Simulation summary

Compound  Space group  System  Theory  Remark  Result
w-AlN(0001) capacitor with SrO-terminated SrIrO3(001) electrodes under short-circuit boundary conditions  -  8 cation planes thick, cubic perovskite SrIrO3 strained to fit the film, abrupt single-domain model, planes counted from the interface that the polarization points away from  r2SCAN+rVV10  not checked against measurements; an electrode reconstructed  PDOS of cation plane 1 at the Fermi level 0.027 per eV per cation; PDOS of cation plane 2 at the Fermi level 0.015 per eV per cation; PDOS of cation plane 3 at the Fermi level 0.0028 per eV per cation; PDOS of cation plane 4 at the Fermi level 0.00038 per eV per cation; PDOS of cation plane 5 at the Fermi level 5.5e-05 per eV per cation; PDOS of cation plane 6 at the Fermi level 1.1e-05 per eV per cation
InN  P63mc  Ga on In's site at the inversion domain boundary of the type IDB* on (10-10), charge 0  r2SCAN  not checked against measurements  ΔE_seg (site adjacent to the fault plane, nearest position, negative = segregation favored) -0.032 eV; ΔE_seg (most favorable site near the fault, negative = segregation favored) -0.078 eV
monoclinic HfO2  P2_1/c  C_{O}–C_{O} center, charge +1, spin 1/2, on the O site with 3 Hf at a mean 2.08 Å and the O site with 3 Hf at a mean 2.08 Å, about C1 symmetry, nucleus: O with 4 Hf at 2.13 to 2.30 Å, 2.73 Å from the atom with the most spin  HSE06  -  l = 1 component of the spin population in the atom's PAW sphere 0.008 electrons
gaseous butylphosphonic acid (BuPO3H2)  -  C atom (bonded to 3 H and C), isolated molecular species  HSE06 ΔSCF on r2SCAN+rVV10 geometries  -  C 1s photoelectron peak position on a vacuum-referenced binding-energy scale calibrated with one experimental line 290.64 eV; XPS chemical shift of C 1s vs. C bonded to 4 H in CH4(g) -0.20 eV
Cl segregated to the coincidence interface between Cu(111) and N-terminated wurtzite AlN(000-1)  -  areal solute density 1/0.72 nm⁻², commensurate 13:9 surface cells, θ = 13.9°, ε(AlN) = -2.2%, -2.2%  PBEsol  the same calculation in r2SCAN missed its lab check; an idealized interface, with no sites tried inside the AlN; the fracture surfaces are metastable; the conductor would break within itself first  free-surface minus interface segregation energy per solute atom (Rice-Wang, negative = embrittling), with the solute on the Cu fracture surface -2.47 eV
V_O with added N near the a-Al2O3/a-InGaZnO4 interface  -  1.6 Å into the a-InGaZnO4 from interface 2  TASK  one site in one model; a metastable level in HSE06; the glass itself may hold the carrier; the same calculation in HSE06 missed its lab check  ε(+1/0) − E_VBM, a-InGaZnO4 0.42 eV; ε(0/-1) − E_VBM, a-InGaZnO4 0.81 eV
gas-phase reaction Rh(iPr-amd)3 + NH3 → Rh(NH2)(iPr-amd)2 + HiPr-amd  -  iPr-amd: N,N'-diisopropylacetamidinato  PBE0-D3(BJ)  not checked against measurements; the saddle lies below the separated products; the barrier from the reactants' complex may be much higher  apparent enthalpy barrier of the single step at 298 K, relative to infinitely separated reactants 3.3 kJ mol⁻¹; ΔS^‡ of the elementary step at 298 K and 1 bar, vs. separated reactants -174 J/(mol K)
amorphous indium gallium zinc oxide with an atomic ratio of In:Ga:Zn = 2:1:1  -  In atom (bonded to 5 O at 2.04 to 2.36 Å), no defects, quench #4  r2SCAN  such values missed their lab check, which had only other elements; a learned potential made the glass  ¹¹⁵In quadrupole coupling C_Q (eQV_zz/h) -327 MHz; η_Q 0.88
reaction cyclo[C(CHC)CCHCHCH]* → cyclo[CCCHCHCH]* + CHC* on Al-terminated RuAl(100)  -  -  r2SCAN+rVV10//rev-vdW-DF2  not checked against measurements  energy change of the surface reaction, each species adsorbed on its own 0.14 eV
gas-phase dissociative ionization e⁻ + AlMePh → AlPh⁺ + CH3 + 2 e⁻  -  -  r2SCAN-D4//ωB97X-D3(BJ)  not checked against measurements  thermochemical onset at 0 K 9.33 eV
the aqueous cleavage of the Si-C bond of Si(CH2SiH3)2(OH)-CH2SiH3 (a cluster model of SiC or SiCO) by HF  -  3 further explicit waters, etchant at 1 mol/L, dissociative path  PBE0-D3(BJ)/SMD//B3LYP-D4  this method missed its lab check; the change with temperature is unreliable  log10 of the Eyring rate constant per bond (s⁻¹) at 80 °C and 1 M etchant -10.2
the reaction C2H5* → CH3CH* + H* on Ru/Si-terminated CsCl-type RuSi(110)  -  -  harmonic transition-state theory on r2SCAN+rVV10//rev-vdW-DF2  the same calculation in rev-vdW-DF2 missed its lab check on barriers  log10(k_1/s⁻¹), forward step, T = 200 °C 7.0; log10(k_1/s⁻¹), forward step, T = 300 °C 7.9; log10(k_1/s⁻¹), forward step, T = 400 °C 8.6; log10 of the reverse rate coefficient in s⁻¹ per surface site at 300 °C, for unit coverages of the reacting species 9.8
2H-WS2  P6_3/mmc  H_{S}  DD-RSH-CAM  this method missed its lab check  max. stable charge state q 1 e; minimum stable charge state -1 e
bare Ru(0001) slab  -  reaction [C2H3O2]* + MoO2Cl2 → Cl* + [C2H3O2]MoO2Cl* at a full inhibitor layer of acetic acid (bound by AcOH → C2H3O2* + ½ H2; 7.6 per nm²), less one molecule per cell,, in-plane cell area 1.57 nm², pressure of the gas 10 Pa  transition-state theory on optB88-vdW//r2SCAN+rVV10  not checked against measurements; from a constrained structure, not a true saddle; the adsorbed precursor is ionized, so this holds only at about one per cell; the top may be a constrained point on the way into the layer; with estimated vibrations  Arrhenius E_a of the reaction from the adsorbed state at 400 °C 0.25 eV; common logarithm of the forward reaction rate coefficient (per second, from the adsorbed state) at 400 °C 10.3; log10(r_fwd / s⁻¹) per site at 400 °C, reverse reaction neglected 2.7
SiClCH3 adsorbed on Si-terminated PtSi(011) (axes b < a < c)  -  -  RPBE//rev-vdW-DF2  the same calculation in rev-vdW-DF2 missed its lab check  E_form using CH4, SiH4, HCl and H2 gases as references -0.45 eV
H interstitial in 1:3:6 (In:Ga:Zn) amorphous In-Ga-Zn oxide  -  N = 154 atoms, sample 6  DD-PBE0 + transition-state theory with r2SCAN prefactors  a learned potential made the glass; the activation energy is too high, to judge by measurements  effective activation energy of defect diffusion, charge state +1, 100 to 400 °C 0.95 eV; log D_0 (base 10, D_0 in cm²/s) from the Arrhenius relation D = D_0 exp(-E_a/kT), q = +1, 100 to 400 °C -1.4